Computed values

crystal & system & functional & ²⁷Al nuclear quadrupole coupling constant (NQCC) [MHz] & quadrupole asymmetry parameter & Voronoi spin population of the atom [electrons] & PAW-sphere s spin population of the atom [electrons] & atomic p spin population ρ$_{p}$ (PAW sphere) [electrons] & d-projected spin magnetization within the atom's PAW sphere [electrons] \\
\hline
sapphire (Al$_{2}$O$_{3}$) & Zr$_{Al}$-Ca$_{Al}$ complex, charge +2, spin 1, about C1 symmetry, nucleus: Al with 6 O at 1.80 to 2.03 Å, 1.97 Å from the atom with the most spin, mean of 2 alike & HSE06 & 4.96 & 0.31 & -0.007 & -0.002 & -0.003 & -0.002 \\
AlN & Ti$_{Al}$-Si$_{Al}$ complex, charge -1, spin 3/2, about C1 symmetry, nucleus: Al with 4 N at 1.84 to 1.95 Å, 2.9 Å from the atom with the most spin & HSE06 & -6.44 & 0.16 & 0.115 & 0.001 & 0.013 & 0.013 \\